Computed values

Crystal & Symmetry & Theory & Result & experimental value \\
\hline
WSCl2 & C2/m & r2SCAN+U+rVV10 & crystallographic density D$_x$ 4.99 g/cm^3; energy relative to the most stable decomposition products 97 meV per atom & - \\
Hg$_2$SnSe$_4$ & No. 82 & r2SCAN+rVV10 & crystallographic density D$_x$ 7.04 g/cm^3; energy relative to the most stable decomposition products 12 meV per atom; cohesion energy 2.55 eV/atom & density 7.03 g/cm³ (thiogallate (defect chalcopyrite), directly measured density) \\
Ba$_2$AuAs & No. 166 & r2SCAN+rVV10 & crystallographic density D$_x$ 6.15 g/cm^3; energy relative to the most stable decomposition products 95 meV per atom; cohesion energy 3.89 eV/atom & - \\
RbKFe2Si2O8 & P21 & r2SCAN+U+rVV10 & crystallographic density D$_x$ 3.36 g/cm^3; energy relative to the most stable decomposition products -1 meV per atom & - \\
NaBiFeTaO$_6$ & No. 146 & r2SCAN+U & crystallographic density D$_x$ 7.69 g/cm^3; energy relative to the most stable decomposition products 54 meV per atom & - \\
Nb$_5$MoGa$_2$ & No. 115 & r2SCAN & crystallographic density D$_x$ 8.65 g/cm^3; energy relative to the most stable decomposition products 88 meV per atom; cohesion energy 5.66 eV/atom; total density of states (TDOS) at E$_F$ 1.30 per eV per atom & - \\
GeSi$_2$ & No. 119 & r2SCAN+rVV10 & crystallographic density D$_x$ 3.43 g/cm^3; energy relative to the most stable decomposition products 9 meV per atom; cohesion energy 4.56 eV/atom & - \\
Au3HfTa3O11 & R-3c & r2SCAN & crystallographic density D$_x$ 10.95 g/cm^3; cohesion energy 6.34 eV/atom & - \\